| crystal | space group | theory | result |
|---|---|---|---|
| Ba3Cd2Sb2Te2 | R-3m | HSE06 | calculated band gap 0.7 eV |
| N3PZn2 | Imm2, no. 44 | r²SCAN | volumetric mass density 5.42 g/cm3; formation energy with respect to competing phases 89 meV/atom; cohesive energy per atom 3.91 eV atom⁻¹ |